## hexagonal MgNiO2 [P-6m2, hexagonal]
PBEsol results
remark: doubtful
cell volume per atom: 10.4 A^3/atom

## (1 0 0) tetragonal BaCrS2 surface [P4/nmm, tetragonal], 6.8 Å film
HSE06 results
remark: doubtful: it includes the strain energy of another functional's geometry
surface formation energy: 0.60 J m-2

## Ba2Ag4Zn3Ga [P-4m2]
r2SCAN results
D(E) averaged from about 0.4 eV below to about 0.4 eV above EF: 0.500 states/eV per atom

## (1 0 0) CrB-type LaGa surface [Cmcm, orthorhombic], 8.9 Å film
HSE06 results
remark: doubtful: it includes the strain energy of another functional's geometry
surface formation energy: 1.05 J m-2

## B20 RuGe [P213, cubic], Cu_Ru defect, 1 in 16
TM results
remark: doubtful: it includes the strain energy of another functional's geometry
ΔE_sub: 0.68 eV

## hexagonal BaCdOSe [P63mc, hexagonal], Al_Cd defect, 1 in 8
HSE06 results
ΔE_sub: -0.65 eV

## cubic Sc2PdCu [Fm-3m, cubic], neutral V_Cu defect, 32-atom cell
HSE06 results
D(E) averaged from about 0.4 eV below to about 0.4 eV above EF: 0.561 states/eV per atom

## (0 1 0) orthorhombic IrRh2In3 surface [Cmmm, orthorhombic], 19.7 Å film
PET-OMat-S (machine-learned potential) results
surface formation energy: 1.06 J m-2